DFT results

[rev-vdW-DF2//r²SCAN+rVV10] a-HfO2 (6.7 OH/nm²), full inhibitor layer of butyl(dimethylamino)dimethylsilane (bound by SiMe2(nBu)(NMe2) + H* → SiC6H15* + C2H7N), in-plane cell area 1.19 nm², areal density of 2.5 molecules/nm² (remark: r2SCAN+rVV10 missed its lab check on layers' densities and losses; one patch of a glass that a learned potential made): mean reaction energy, ΔE_rxn, per molecule = -1.01 eV, ΔE_rxn for re-adsorbing the most weakly bound molecule = -0.88 eV
[HSE06 ΔSCF] amorphous InGa3Zn2O8 with an amorphous Al2O3 overlayer, In atom (bonded to 5 O at 2.03 to 2.31 Å; 3.1 Å from the defect's centre; 2.4 Å into the amorphous InGa3Zn2O8 from the interface) at an O vacancy with added 2 H (charge +4; 0.7 Å into the amorphous InGa3Zn2O8 from the interface) in a stack (remark: atoms' shifts narrowly missed their lab check; one small model of the interface; includes a wider rearrangement of the stack; the passivant doesn't stay bonded at the defect): In 3d binding energy shift with respect to the same atom without the defect = 0.99 eV
[HISS + transition-state theory with a kT/h prefactor] O-vacancy defect near the interface of an amorphous HfO2 film on amorphous SiO2, 0.3 Å into the amorphous HfO2 from interface 1, total charge 0, reaction: the O vacancy + H2 → 2 H on its cations (remark: one path at one site in one model; the H2 is bound to the site; not checked against measurements): log10 of the backward rate constant in s⁻¹, including ZPE correction, at 125 °C = -6.3, log10 of the backward rate constant in s⁻¹, including ZPE correction, at 400 °C = 1.8
[r2SCAN] amorphous indium zinc oxide with an atomic In:Zn ratio of 1:1, O atom (bonded to 3 In and 1 Zn; 3.67 Å from the defect) at an O vacancy holding one H (charge -1; as H on metal; the missing O was bonded to 1 In and 3 Zn; nearest metals Zn at 1.8 Å, Zn at 2.1 Å, In at 2.2 Å, Zn at 2.4 Å and Zn at 3.3 Å) (remark: not checked against measurements; a learned potential made the glass; it may ionize in a larger cell; metals trap two of the electrons, and in HSE06 such forms are almost never as stable as charge +1; without the cell's charged background, about 0.2 eV higher per unit of positive charge; with the core hole its sign may differ): initial-state ΔBE(O 1s) vs. the O mean in the defect-free film = -0.52 eV, initial-state chemical shift of the O 1s XPS binding energy from the same atom's defect-free value = -0.03 eV
[r²SCAN+rVV10//rev-vdW-DF2] MoSi2(110) surface step MoF4(a) → MoF3(a) + F(a) (tetragonal phase, Mo/Si-terminated) (remark: the same calculation in rev-vdW-DF2 missed its lab check): ETS − EIS, with the adsorbed reactant as initial state = 0.72 eV
[rev-vdW-DF2] SiCl2N(CH3)2 dissociation into N(CH3)2 and SiCl2 on the Si-terminated (011) surface of MnP-type RhSi (lattice axes b < a < c) (remark: this method missed its lab check): ETS − EIS, with the adsorbed reactant as initial state = 0.41 eV
[PBEsol (partly with r²SCAN force constants) + T-matrix and Boltzmann transport] diamond (carbon), F(C), defects of charge +1 at 1 × 10²⁰ cm⁻³, no scattering by free electrons or holes (remark: the same calculation in r2SCAN missed its lab check on dopants that give free carriers; from a small supercell, whose images affect the defect strongly): κ_lat(200 K) = 1220 W/mK, κ_lat(400 K) = 559 W/mK, κ_lat(600 K) = 462 W/mK
[r²SCAN on r²SCAN+rVV10 geometries] Ta-substituted 2H-WSe2 (P63/mmc, 2% of W replaced, N_Ta = 3.2×10²⁰ cm⁻³), neutral dopants periodically arranged in the layered bulk, cell fixed to the undoped r2SCAN+rVV10 one, spin-orbit interaction omitted (remark: not checked against measurements; the sampled k-points may miss some valleys): penetration of the Fermi level into the valence band of the impurity-free host with as many holes in a uniform negative background = 0.199 eV